Computed values

We ran r²SCAN+rVV10 on Se8TeO3 [C2] (remark: doubtful: the cell and its end members may not have kept one structure) and found that its energy of mixing from Se2Te and Se2O in the C2 structure is 53.33 meV/atom.